Calculated properties

Calculations on BaNpCl6 (R-3, no. 148) with r²SCAN+U yield a magnetization of 0.13 T.
With r2SCAN, we obtain for FeNi6Ag (P4/mmm, no. 123) a magnetization of 0.88 T and a spin polarisation P(E_F) of -61 %.
With r²SCAN+rVV10, we obtain for Cs3ScU2Te6 (C2/m, no. 12) a magnetization of 0.15 T.
With r2SCAN, we obtain for FePd5Cu4 (P4/mmm, no. 123) a magnetization of 0.35 T and a spin polarisation P(E_F) of -38 %.
With r²SCAN+U, we obtain for Ag2NiNpO6 (R-3, no. 148) a magnetization of 0.096 T and a spin polarisation P(E_F) of 99 %.
With r2SCAN, we obtain for ScCo4Zn (F-43m, no. 216) a magnetization of 0.89 T and a spin polarisation P(E_F) of -55 %.
With r2SCAN, we obtain for HgRuF6 (P-1, no. 2) a magnetization of 0.20 T.
With r2SCAN, we obtain for Co2Ni3Pt3 (Pmmm, no. 47) a magnetization of 0.91 T and a spin polarisation P(E_F) of -63 %.
With r²SCAN+rVV10, we obtain for SrCe2PuAs4 (P2/m, no. 10) a magnetization of 0.22 T and a spin polarisation P(E_F) of -14 %.
With r2SCAN, we obtain for Zr2Ni6Rh (C2/m) a magnetization of 0.10 T and a spin polarisation P(E_F) of -23 %.
Calculations on ordered Cs0.5K0.5VCl4 (R-3, no. 148) with r²SCAN+U+rVV10 yield a magnetization of 0.13 T.
With r²SCAN+U, we obtain for KCoTeO6 (P312) a magnetization of 0.18 T.
With r²SCAN+rVV10, we obtain for Cs2PuO2Br4 (C2/m, no. 12) a magnetization of 0.081 T.
With r²SCAN+rVV10, we obtain for Ba8Pd3Ag (R-3m, no. 166) a magnetization of 0.016 T and a spin polarisation P(E_F) of 31 %.
With r2SCAN, we obtain for Zn3Ga2Cr12S24 (I-4m2, no. 119) a magnetization of 0.19 T.
Calculations on IrV2Se6 (P-1, no. 2) with r²SCAN+rVV10 yield a magnetization of 0.090 T and a spin polarisation P(E_F) of -20 %.
Calculations on BaMg2PtGa (P4/mmm, no. 123) with r2SCAN yield a magnetization of 0.080 T and a spin polarisation P(E_F) of -15 %.
Calculations on BaNiRhZn (R3m, no. 160) with r2SCAN yield a magnetization of 0.047 T and a spin polarisation P(E_F) of -10 %.
With r2SCAN, we obtain for Li3ScU2Se6 (C2/m, no. 12) a magnetization of 0.25 T and a spin polarisation P(E_F) of 100 %.
Calculations on BiMnO3 (P21/c, no. 14) with r²SCAN+U yield a magnetization of 0.76 T. In experiments on BiMnO3 (monoclinic perovskite, C2/c), the saturation moment per atom is 0.72 μB.
Calculations on Ca8InSn2 (C2/m) with r2SCAN yield a magnetization of 0.052 T and a spin polarisation P(E_F) of 20 %.
Calculations on La3Ir (Pnma) with r2SCAN yield a magnetization of 0.058 T and a spin polarisation P(E_F) of 2 %.
Calculations on BaPd2F11 (I4/mcm) with r2SCAN yield a magnetization of 0.050 T and a spin polarisation P(E_F) of -97 %.
With r2SCAN, we obtain for Y3Sc3IrTe2 (P-62m, no. 189) a magnetization of 0.061 T and a spin polarisation P(E_F) of 2 %.
Calculations on LiBaPu2N4 (Cmcm, no. 63) with r2SCAN yield a magnetization of 0.68 T and a spin polarisation P(E_F) of 100 %.
Calculations on ordered CeI0.5Cl2.5 (Pm, no. 6) with r²SCAN+U yield a magnetization of 0.10 T.
Calculations on Sc4BiSbN (Cmcm, no. 63) with r2SCAN yield a magnetization of 0.13 T and a spin polarisation P(E_F) of -36 %.
With r²SCAN+U, we obtain for KUPuBr6 (P-31c, no. 163) a magnetization of 0.29 T.
Calculations on Y2NiIr3Ge4 (P-4m2) with r2SCAN yield a magnetization of 0.034 T and a spin polarisation P(E_F) of 5 %.
Calculations on CoPd2Cu (P4/mmm, no. 123) with r2SCAN yield a magnetization of 0.57 T and a spin polarisation P(E_F) of -62 %.
With r²SCAN+U, we obtain for La2MnGaO6 (P21/c, no. 14) a magnetization of 0.39 T.
Calculations on CuFe5(PO4)6 (R3, no. 146) with r²SCAN+U yield a magnetization of 0.082 T.